IrO2, neutral point defect V_Ir in a sheet, 36-atom simulation cell by DFT-r2SCAN -> theoretical highest occupied to lowest unoccupied eigenvalue gap 0.000 eV